1. cubic MgO2 in Pa-3, cubic: HSE06, without spin-orbit coupling calculated photodiode band gap 6.35 eV
2. InGeSe in R-3m, wavelength: 850, thickness: 600, diameter: 5, bias: 1.2, gap: HSE06, bands: hse06, electron mobility: 270: HSE06, with r2SCAN's spin-orbit correction (remark: with an input set by hand) calculated photodiode band gap 0.73 eV